Simulation summary

We ran r2SCAN on Sr$_{2}$ZnO$_{2}$(SeO$_{4}$) in Pc, No. 7 and found that its cell volume per atom is 15.4 Å³ per atom.